First-principles data

[Boltzmann transport at a constant relaxation time (r2SCAN's bands fitted to HSE06's, with spin-orbit coupling)] Cu₄ZrSe₄ (P4̄3m), temperature: 300, bands: hse06, doping: 19: n-type Seebeck coefficient S (10¹⁹ cm⁻³, 300 K, CRTA) = -421 μV/K, m*_cond (10¹⁹ electrons/cm³, 300 K) = 1.35 m₀, Nv*K* (n-type, 10¹⁹ cm⁻³, 300 K) = 2.8, power factor S²σ at optimal electron doping at room temperature for a relaxation time of 10 fs = 16.8 μW/(cm K²), n-type PF_max (best axis, 300 K, τ = 10 fs) = 16.8 μW/(cm K²), n-type power factor anisotropy at room temperature (best-axis peak over worst-axis value at the same doping) = 1.0